DFT results

compound & system & method & remark & electron-impact ionization rate coefficient (Maxwellian electrons, kT = 2 eV) [m³/s] & electron-impact ionization rate coefficient (Maxwellian electrons, kT = 3 eV) [m³/s] & electron-impact ionization rate coefficient (Maxwellian electrons, kT = 5 eV) [m³/s] & electron-impact ionization rate coefficient (Maxwellian electrons, kT = 10 eV) [m³/s] \\
\hline
gaseous GeEtCl2 & name: dichloro(ethyl)germanium & binary-encounter-Bethe (BEB) theory on Hartree-Fock orbitals with an ωB97M-V threshold & not checked against measurements & 3.4e-16 & 2.8e-15 & 1.9e-14 & 1e-13 \\